Simulation summary

1. ordered Ta0.5Nb0.5AsO5 [Pm]: DFT-PBEsol formation energy per atom -1.8 eV/atom
2. VSi [F-43m]: DFT-PBEsol (remark: doubtful: it includes the strain energy of another functional's geometry) formation energy per atom 1.1 eV/atom
3. MoHfCSi [R3m]: DFT-PBEsol formation energy per atom -0.5 eV/atom
4. W3HfC4 [P-43m]: RPBE (remark: doubtful: it includes the strain energy of another functional's geometry) formation energy per atom 0.2 eV/atom
5. SnZrSr2O6 [Fm-3m]: DFT-PBEsol formation energy per atom -2.9 eV/atom
6. ordered InTe0.5Se0.5 [P-6m2]: DFT (LDA) formation energy per atom -0.4 eV/atom
7. Ge2ZrHfO6 [P4/mmm]: DFT (LDA) formation energy per atom -2.4 eV/atom
8. antiperovskite ZnCNi3: DFT-PBEsol formation energy per atom -0.1 eV/atom
9. 3R-MoSSe [R3m]: r2SCAN+rVV10 (remark: doubtful: it includes the strain energy of another functional's geometry) formation energy per atom -0.9 eV/atom
10. GePb2C3 [P3m1]: DFT-PBE (remark: doubtful: it includes the strain energy of another functional's geometry) formation energy per atom 1.0 eV/atom
11. ordered Sn0.125Si0.375Ge0.5 [I2_12_12_1]: optB88-vdW (remark: doubtful: it includes the strain energy of another functional's geometry) formation energy per atom 0.1 eV/atom
12. Pb2SbCl [P3m1]: DFT-PBE formation energy per atom -0.4 eV/atom
13. AlGa2YO6 [R3]: DFT-PBEsol formation energy per atom -2.6 eV/atom
14. GaZnPtLa [R3m]: PET-OMAD-S (machine-learned potential) formation energy per atom -0.7 eV/atom
15. Ca5As3H [P6_3/mcm]: DFT (LDA) (remark: doubtful: it includes the strain energy of another functional's geometry) formation energy per atom -1.3 eV/atom
16. Ga3ScO6 [Cm]: DFT-PBEsol formation energy per atom -2.3 eV/atom